## amorphous In-Ga mixed oxide with a molar In-to-Ga ratio of 1:2, In atom (bonded to 5 O at 2.07 to 2.27 Å), defect-free, quenched sample 7
r²SCAN with semicore states results
remark: such values missed their lab check, which had only other elements; a learned potential made the glass
¹¹⁵In NQCC (C_Q): 332 MHz

## Ni(Me-amd)2 adsorbed on Al/Ni-terminated NiAl(110) precovered with 1.8 CH3CH(CH2)CH3 per nm², 1.64 nm² cell, Me-amd: N,N'-dimethylacetamidinate
rev-vdW-DF2 results
net atoms-in-molecules (AIM) charge of the adsorbate: -1.73 e
work-function difference between the surface with and without the adsorbate: -0.69 eV
highest-frequency harmonic mode of the adsorbate: 3075 cm⁻¹